Calculated properties

r2SCAN meta-GGA predicts that Pt3Mo in #47 has a cell volume per atom of 15.2 Å3/atom.
r2SCAN meta-GGA predicts that WYO4 in #65 has a cell volume per atom of 13.0 Å3/atom.